Simulation summary

At the anisotropic Eliashberg theory in r2SCAN level, RhTc3Y2 (P63/mmc) (spin-orbit: if heavy) shows a r2SCAN superconducting critical temperature from the anisotropic Eliashberg equations with any spin–orbit coupling (SOC) correction applied of 1.3 K. At the r2SCAN level, KO12Sr3Ta4 (Im-3) shows a minimum plasma energy over polarizations of 4.49 eV, a ratio of the second-largest to the largest principal plasma energy of 1, a flat-surface absorptance averaged over the solar spectrum of 36 %, a visible light transmittance of a film 10 nm thick of 96 %, a LSPR quality factor −ε′/ε″ (λ = 633 nm) of 4.16 and a R(633 nm) of 79 %.